Computed values

| Compound | Symmetry | System | Theory | Result |
|---|---|---|---|---|
| BaLaNO | #26 | neutral N vacancy, cell size N$_{atoms}$ = 32 | HSE | computed widest gap near the Fermi level 1.060 eV; computed gap between filled and empty levels 0.327 eV; net spin moment of the cell 1 μB; largest spin moment on one atom 0.023 μB |
| PtZnIn | F-43m | (110) surface, 6.5 Å film | r2SCAN+SOC | work function 4.31 eV |
| SiO$_{2}$ | #148 | Ga replacing Si, 16.7% Ga-doped | r²SCAN | net spin moment of the cell 1 μB; largest spin moment on one atom 0.321 μB |
| Pd$_{2}$PtGe$_{2}$ | #36 | - | HSEsol | density of states within about 0.2 eV of the Fermi level 0.261 states/eV per atom |
| NbCu$_{2}$ | #194 | neutral Cu vacancy (site 2 of 2), 36-atom supercell, Cu-rich conditions | r²SCAN | formation energy 1.79 eV |
| CaZrP | P4/nmm | (100) surface, 18.5 Å film | PET-OMAD-S (machine-learned potential) | surface energy 1.15 J/m2 |
| CsRbBrI | #123 | - | GGA-PBEsol | lattice constant a 5.204 Å; lattice constant c 7.215 Å |
| Ge$_{2}$Si$_{10}$H$_{3}$ | - | nanosheet, fluorine replacing the outermost hydrogen | GGA-PBEsol | ionization potential 6.58 eV |
| ScTl$_{2}$BiS$_{4}$ | #10 | neutral H interstitial, 32-atom host supercell, chemical potentials taken from the elemental phases | PET-MAD-S 1.6 (machine-learned potential) | formation energy 0.96 eV |
| TiIrGe | #190 | - | HSE | density of states within about 0.4 eV of the Fermi level 0.235 states/eV per atom |
| Zn$_{4}$TeSe$_{3}$ | #107 | - | r2SCAN+rVV10 | hole mass (harmonic mean over directions) 0.386 m_e; shear modulus (Hill average) 16.71 GPa; Young's modulus (Hill average) 40.85 GPa; energy of mixing from ZnTe and ZnSe in the P4/nmm structure 5.965 meV/atom; Poisson's ratio (Hill average) 0.223 |
| α-SnO | #129 | Pd replacing Sn, 1 of 16 replaced | r²SCAN | density of states within about 0.4 eV of the Fermi level 0.028 states/eV per atom |